PBEsol run on YSiGeTaO8 (I-4, tetragonal) finished: B_0 = 218 GPa
PBE+D3(BJ) run on BiSbSeS2 (R3m) finished: B_0 = 39 GPa
PET-OMat-S (machine-learned potential) run on ZrCo6Si2Ge4 (P-6m2, hexagonal) finished: B_0 = 178 GPa
Stillinger-Weber (force field) run on ordered Cd0.75Zn0.25Se (Pmm2, orthorhombic) finished: B_0 = 57 GPa